DFT results

Calculations on the reaction MoCl5 → MoCl4* + Cl* at a full inhibitor layer of FC6H4NH2 (bound by FC6H4NH2 + OH* → C6H5NF* + H2O; 3.6 per nm²) on amorphous Al2O3 with 7.2 OH per nm² (1.11 nm² cell, gas at 10 Pa) with transition-state theory on optB88-vdW//r²SCAN+rVV10 (remark: not checked against measurements; an unconfirmed saddle; one patch of a glass that a learned potential made; the adsorbed precursor is ionized, so this holds only at about one per cell; the slab has a lower form; with estimated vibrations) yield a log10 of the rate constant of the reaction from the adsorbed state in s⁻¹ (400 °C) of 0.3.
With transition-state theory on rev-vdW-DF2//r²SCAN+rVV10, we obtain for the reaction C6H9* + H2O → BuCCH + OH* at a full inhibitor layer of 1-hexyne (bound by BuCCH → C6H9* + ½ H2; 5.4 per nm²) on clean tungsten (110) surface (1.48 nm² supercell, gas pressure 10 Pa) (remark: r2SCAN+rVV10 missed its lab check on layers' densities and losses; with estimated vibrations) a log10 of the rate constant of the reaction from the adsorbed state in s⁻¹ (250 °C) of 8.5.
With transition-state theory on rev-vdW-DF2//r²SCAN+rVV10, we obtain for the reaction Ru(tmm)(CO)3 → Ru(tmm)(CO)3* (between the inhibitors; Ru(tmm)(CO)3 = tricarbonyl(trimethylenemethane)ruthenium) at a full inhibitor layer of butyl(dimethylamino)dimethylsilane (bound by SiMe2(nBu)(NMe2) → SiC8H20N* + ½ H2; 1.9 per nm²) on clean ruthenium (0001) surface (1.57 nm² supercell, gas pressure 10 Pa) (remark: not checked against measurements; from a constrained structure, not a true saddle; the inhibitors move aside, over an unknown barrier; the top may be a constrained point on the way into the layer; with estimated vibrations) a log10 of the rate constant of the reaction from the adsorbed state in s⁻¹ (250 °C) of 8.9.
Calculations on the reaction O-H* + MoO2Cl2 → O-MoOCl2(OH)* on GaN(0001) fully covered by OH and H<sub>2</sub>O in a 3:1 ratio, one per top Ga site (1.05 nm² supercell, gas pressure 10 Pa) with transition-state theory on HSE06-D3(BJ)//r²SCAN+rVV10 (remark: r2SCAN+rVV10 missed its lab check on sticking probabilities; includes a rearrangement of the surface; other bonds change too; the polar slab has an unscreened field; the slab has a lower form; with estimated vibrations) yield a log10 of the rate constant of the reaction from the adsorbed state in s⁻¹ (250 °C) of 5.3.
Calculations on the reaction Ru(tmm)(CO)3 → C7H5O3Ru* + H* (by C-H scission, and then H2O leaves to the gas; Ru(tmm)(CO)3 = tricarbonyl(trimethylenemethane)ruthenium) at a full inhibitor layer of butylphosphonic acid (bound by BuPO3H2 → PC4H10O3* + H*; 2.8 per nm²), less one molecule per cell, on wz-CoO(0001) with 5.7 bridging OH nm⁻², as a model of the native oxide on cobalt (1.40 nm² supercell, gas pressure 10 Pa) with transition-state theory on rev-vdW-DF2//r²SCAN+rVV10 (remark: not checked against measurements; from a constrained structure, not a true saddle; the highest top is that of the by-product's leaving; the true top may be higher; this method nearly closes the oxide's gap; with estimated vibrations) yield a log10 of the rate constant of the reaction from the adsorbed state in s⁻¹ (250 °C) of -5.6.
Calculations on the reaction [C6H5N]H* + AlHMe2 → [C6H5N]AlHMe* + CH4 (AlHMe2 = hydridodimethylaluminium) at a full inhibitor layer of aniline (bound by aniline → C6H6N* + ½ H2; 4.5 per nm²) on pristine TiN(100) (1.78 nm² supercell, gas pressure 10 Pa) with transition-state theory on optB88-vdW//r²SCAN+rVV10 (remark: not checked against measurements; from a constrained structure, not a true saddle; the top may be a constrained point on the way into the layer; with estimated vibrations) yield a log10 of the rate constant of the reaction from the adsorbed state in s⁻¹ (250 °C) of 0.7, a log10 of the reverse rate constant in s⁻¹ (250 °C) of -3.4 and a log10 of the reaction probability per collision (250 °C) of -13.2.
Calculations on the reaction Zr(NMe2)4 → Zr(NMe2)3* + NMe2* (Zr(NMe2)4 = tetrakis(dimethylamido)zirconium) at a full inhibitor layer of butanethiol (bound by BuSH + OH* → C4H9S* + H2O; 3.0 per nm²), less one molecule per cell, on hydroxylated monoclinic ZrO<sub>2</sub> (-111) surface with a bridging OH density of 4.5 nm⁻² (1.33 nm² supercell, gas pressure 10 Pa) with transition-state theory on HSE06-D3(BJ)//r²SCAN+rVV10 (remark: not checked against measurements; a lower path may exist; from a constrained structure, not a true saddle; the rate leaves out the wait in a deeper state, so may be far too fast; the top may be a constrained point on the way into the layer; the top of the way in, as none of the reaction's own was located; with estimated vibrations) yield a log10 of the rate constant of the reaction from the adsorbed state in s⁻¹ (250 °C) of 7.4.
With transition-state theory on rev-vdW-DF2//r²SCAN+rVV10, we obtain for the reaction Hf(NMe2)4 → Hf(NMe2)3* + NMe2* (Hf(NMe2)4 = tetrakis(dimethylamido)hafnium) at a full inhibitor layer of ethanol (bound by EtOH → C2H5O* + ½ H2; 7.8 per nm²) on distorted cubic TaN(100), bare (1.54 nm² supercell, gas pressure 10 Pa) (remark: not checked against measurements; a structure isn't fully relaxed; from a constrained structure, not a true saddle; its electronic state is in doubt; the ideal slab's distortion is peculiar to this cell; the inhibitors move aside, over an unknown barrier; with estimated vibrations) a log10 of the rate constant of the reaction from the adsorbed state in s⁻¹ (250 °C) of -38.5.
With transition-state theory on ωB97M-V//r²SCAN+rVV10, we obtain for the reaction HfCl4 → HfCl3* + Cl* at a full inhibitor layer of aniline (bound by aniline → aniline*; 3.3 per nm²), less one molecule per cell, on amorphous HfO<sub>2</sub> slab terminated by 6.7 F per nm² (1.19 nm² supercell, gas pressure 10 Pa) (remark: not checked against measurements; a lower path may exist; from a constrained structure, not a true saddle; one patch of a glass that a learned potential made; the rate leaves out the wait in a deeper state, so may be far too fast; the slab has a lower form; the top may be a constrained point on the way into the layer; the top of the way in, as none of the reaction's own was located; with estimated vibrations) a log10 of the rate constant of the reaction from the adsorbed state in s⁻¹ (250 °C) of 6.4.
Calculations on the reaction HfCp(OMe)3 → Hf(OMe)3* + C5H5* (HfCp(OMe)3 = (cyclopentadienyl)trimethoxohafnium) on clean C54-TiSi<sub>2</sub>(001) (1.57 nm² supercell, gas pressure 10 Pa) with transition-state theory on optB88-vdW//r²SCAN+rVV10 (remark: r2SCAN+rVV10 missed its lab check on sticking probabilities; a higher saddle may lie on the way; the saddle may be that of another motion; the slab has a lower form; with estimated vibrations) yield a log10 of the rate constant of the reaction from the adsorbed state in s⁻¹ (250 °C) of 9.5.
Calculations on the reaction Cl* + PH2(tBu) → H* + PH(tBu)Cl (PH2(tBu) = (tert-butyl)phosphine) on Cl/Si<sub>0.5</sub>Ge<sub>0.5</sub>(100)-(2×1) (two Cl per dimer, one on each atom) (1.22 nm² supercell, gas pressure 10 Pa) with transition-state theory on HSE06-D3(BJ)//r²SCAN+rVV10 (remark: r2SCAN+rVV10 missed its lab check on sticking probabilities; a lower path may exist; a lower, reacted state exists; one random arrangement of the alloy; with estimated vibrations) yield a log10 of the rate constant of the reaction from the adsorbed state in s⁻¹ (250 °C) of -8.7.
With transition-state theory on HSE06-D3(BJ)//r²SCAN+rVV10, we obtain for the reaction [C5H13O2Si]* + Ru(PhEt)(Et-chd) → [C5H13O2Si]Ru(PhEt)* + Et-chd (Ru(PhEt)(Et-chd) = (1-ethyl-1,4-cyclohexadiene)(ethylbenzene)ruthenium) at a full inhibitor layer of trimethoxy(propyl)silane (bound by Si(nPr)(OMe)3 + H* → SiC5H13O2* + CH4O; 2.8 per nm²) on non-crystalline SiO<sub>2</sub> with 4.1 surface OH groups per square nanometer (1.45 nm² supercell, gas pressure 10 Pa) (remark: not checked against measurements; from a constrained structure, not a true saddle; one patch of a glass that a learned potential made; the constraint may raise the top; the slab has a lower form; the true top may be higher; with estimated vibrations) a log10 of the rate constant of the reaction from the adsorbed state in s⁻¹ (250 °C) of -17.2.
With transition-state theory on rev-vdW-DF2//r²SCAN+rVV10, we obtain for the reaction Mo(NtBu)2(NMe2)* + H2 → MoH(NtBu)(NHtBu)(NMe2)* on amorphous WO3 with 4.1 OH per nm² (a model of tungsten's native oxide), carrying the product of O-H* + Mo(NtBu)2(NMe2)2 → O-Mo(NtBu)2(NMe2)* + HNMe2 (1.46 nm² supercell, gas pressure 10 Pa) (remark: not checked against measurements; one patch of a glass that a learned potential made; the precursor's own reaction is doubtful; with estimated vibrations) a log10 of the rate constant of the reaction from the adsorbed state in s⁻¹ (250 °C) of -4.3.
With transition-state theory on optB88-vdW//r²SCAN+rVV10, we obtain for the reaction HfCl4 → HfCl3* + Cl* at a full inhibitor layer of benzoic acid (bound by PhCOOH → C7H5O2* + ½ H2; 5.4 per nm²), less one molecule per cell, on clean copper (111) surface (1.48 nm² supercell, gas pressure 10 Pa) (remark: not checked against measurements; from a constrained structure, not a true saddle; the inhibitors move aside, over an unknown barrier; the top may be a constrained point on the way into the layer; with estimated vibrations) a log10 of the rate constant of the reaction from the adsorbed state in s⁻¹ (250 °C) of -0.2.
Calculations on the reaction HfCl4 → HfCl4* (between the inhibitors) at a full inhibitor layer of 3-hexyne (bound by hexyne + H* → C6H11*; 2.8 per nm²) on Cu2O(100) with 5.6 bridging OH per nm² (a model of copper's native oxide) (1.43 nm² cell, gas at 10 Pa) with transition-state theory on optB88-vdW//r²SCAN+rVV10 (remark: not checked against measurements; a lower path may exist; from a constrained structure, not a true saddle; the top may be a constrained point on the way into the layer; with estimated vibrations) yield a log10 of the rate constant of the reaction from the adsorbed state in s⁻¹ (250 °C) of 2.7.
Calculations on the reaction Ru(tmm)(CO)3 → Ru(tmm)(CO)2* + CO* (Ru(tmm)(CO)3 = tricarbonyl(trimethylenemethane)ruthenium) at a full inhibitor layer of acetic acid (bound by AcOH → C2H3O2* + ½ H2; 7.2 per nm²) on clean platinum (111) surface (1.67 nm² supercell, gas pressure 10 Pa) with transition-state theory on r²SCAN+rVV10 (remark: not checked against measurements; from a constrained structure, not a true saddle; the inhibitors move aside, over an unknown barrier; with estimated vibrations) yield a log10 of the rate constant of the reaction from the adsorbed state in s⁻¹ (250 °C) of -23.9.